Computed values

PBEsol on HSE06 geometries predicts that a Lu-on-Hf substitution in monoclinic HfO₂ (charge +1, spin 1, about C1 symmetry, nucleus: O with 3 Hf at 2.05 to 2.17 Å, 3.86 Å from the atom with the most spin) (remark: a lower, rearranged state exists) has an a_iso(¹⁷O) of -4.75 MHz, an anisotropic ¹⁷O hyperfine coupling constant b (A∥ = a + 2b) of -11.6 MHz, a CQ(¹⁷O) of -2.16 MHz and a ∫(ρ↑ − ρ↓) dV over the atom's Voronoi cell of 0.151 electrons.